First-principles data

| formula | space group | theory | remark | result |
|---|---|---|---|---|
| Ca3Mo2O7 | Cc | r2SCAN+U and HSE06 | signs depend on the cell's orientation | e31 component of the piezoelectric stress tensor 0.40 C m⁻²; e32 component of the piezoelectric stress tensor 0.17 C m⁻²; e33 component of the piezoelectric stress tensor -0.45 C m⁻²; e35 component of the piezoelectric stress tensor -0.02 C m⁻² |
| SrMg3(CO3)4 | R32 | r2SCAN | signs depend on the cell's orientation | e11 component of the piezoelectric stress tensor 0.47 C m⁻²; e14 component of the piezoelectric stress tensor -0.20 C m⁻² |
| tetragonal Ba4Ga4SnSe12 | P-42_1c, tetragonal | r2SCAN+rVV10 and r2SCAN | signs depend on the cell's orientation | e14 component of the piezoelectric stress tensor 0.04 C m⁻²; e36 component of the piezoelectric stress tensor -0.18 C m⁻² |
| triclinic In4Sn3O12 | P1, triclinic | r2SCAN | signs depend on the cell's orientation | e11 component of the piezoelectric stress tensor -0.28 C m⁻²; e12 component of the piezoelectric stress tensor 0.08 C m⁻²; e13 component of the piezoelectric stress tensor 0.11 C m⁻²; e14 component of the piezoelectric stress tensor -0.12 C m⁻²; e15 component of the piezoelectric stress tensor -0.04 C m⁻²; e16 component of the piezoelectric stress tensor 0.10 C m⁻² |